Compound & System & Theory & Remark & Solution energy relative to bixbyite Gd2O3 and monoclinic ZrO2 [eV per Gd] & ΔE_vac(doped) − ΔE_vac(undoped) with ΔE_vac taken as dopant-side face minus far face [eV] \\
\hline
freestanding ZrO2 membrane with (001) faces and 6 cation layers, derived from the monoclinic P21/c polymorph & p(2×1), clean surfaces, 2 substitutional Gd at Zr sites with 1 O vacancy per 54 Å² cell, dopants in the surface cation layer & r2SCAN+rVV10 & not checked against measurements & -0.155 & -1.22 \\